Crystal	System	Functional	Remark	Result
V_O near the Al2O3/4H-SiC(0001) interface	0.8 Å into the amorphous Al2O3 from interface 1, the Si face, (0001), of 4H-SiC against Al2O3, total charge +1, reaction: H in the O vacancy → the vacancy + H on a nearby anion	r2SCAN	one path at one site in one model; not checked against measurements	ΔE‡ (forward) 2.59 eV
a-InGaZnO4	O atom (of a hydroxyl; neighbours Ga at 1.89 Å (which has 5 O), In at 2.09 Å (5 O); H at 1.013 Å; 1.01 Å from the defect) at an O vacancy holding two H (charge +2; as one H on metal and a hydroxyl; the missing O was bonded to 2 In and 1 Zn; nearest metals In at 2.0 Å, In at 2.3 Å, Zn at 2.7 Å, Ga at 3.4 Å and Ga at 3.6 Å)	HSE06 on r²SCAN geometries	such values missed their lab check; a learned potential made the glass; the structure isn't a minimum in HSE06; the sign means little, as η is near 1	nuclear quadrupole coupling constant C_Q of ¹⁷O 3.91 MHz; EFG asymmetry parameter η 0.88
amorphous Ga-Zn oxide (Ga:Zn = 1:5)	Zn atom (bonded to 4 O; 3.79 Å from the defect) at an O vacancy holding one H (charge -1; as H on metal; the missing O was bonded to 1 Ga and 2 Zn; nearest metals Zn at 1.8 Å, Zn at 2.1 Å, Zn at 2.7 Å, Zn at 2.7 Å and Ga at 2.9 Å)	r2SCAN	not checked against measurements; a learned potential made the glass; metals trap two of the electrons, and in HSE06 such forms are almost never as stable as charge +1; without the cell's charged background, about 0.2 eV higher per unit of positive charge; with the core hole its sign may differ	initial-state Zn 1s core-level binding energy shift relative to the Zn average in the defect-free film -0.67 eV; change in the atom's initial-state Zn 1s binding energy on introducing the defect 0.04 eV
wurtzite CoO(0001) with 5.7 bridging OH per nm² (a model of cobalt's native oxide) versus methylated amorphous SiO2 (a model of SiOCH), with 2.8 Si-CH3 and 1.4 OH per nm²	initial uptake of bis(ethylcyclopentadienyl)ruthenium after the inhibitor butanethiol (100 Pa; a full layer wherever it stays), precursor at 10 Pa	transition-state theory on rev-vdW-DF2//r²SCAN+rVV10 (no better than guessing on published processes)	this method missed its lab check on sticking probabilities; first steps on ideal surfaces, not a film's selectivity; one patch of a glass that a learned potential made; the limits are for a further step that takes 1 s or no time; the slab may have a lower form; this approach missed its lab check on selectivity; this method nearly closes the oxide's gap; uptake on SiOCH may be too high; uptake on oxidised Co may be too low	lower end of the estimated range of log10 of the oxidised Co versus SiOCH uptake-rate ratio at 150 °C -61.0; upper estimate of the log10 relative uptake rate, surface-oxidized Co versus SiOCH, at 150 °C -58.0
the reaction Al(CH3)2Cl* → Al(CH3)Cl* + CH3* on Al-terminated RuAl(100)	-	optB88-vdW//rev-vdW-DF2	this method puts whole depositions too far uphill	energy change of the surface reaction, each species adsorbed on its own 0.36 eV
gas-phase dissociative ionization e⁻ + Mo(allyl)(CO)2 → Mo(allyl)(CO)⁺ + CO + 2 e⁻	-	PBE0-D3(BJ)//ωB97X-D3(BJ)	not checked against measurements; a ground state's spin is unsure	0 K thermochemical threshold energy 8.44 eV
pristine NiAl (110) facet	O atom (bonded to C, and to Al of the surface; one of 2 alike) of intact adsorbed Mo(CO)6, coverage 1.08 per nm²	RPBE ΔSCF on r²SCAN+rVV10 geometries	its lab check passed, but had no case like this; at best metastable, as a reacted form is lower	O 1s core-electron binding energy (CEBE) from EF on a scale anchored to one measured line 531.63 eV
clean InN(10-10)	reaction Be (adatom) + In (top layer) → Be (top layer) + In (adatom) (an adatom's exchange into the top layer), 1.61 nm² cell	HSE06-D3(BJ)//r²SCAN+rVV10	not checked against measurements; a carrier lies partly on the slab's underside; its electronic state is in doubt	energy of reaction -1.70 eV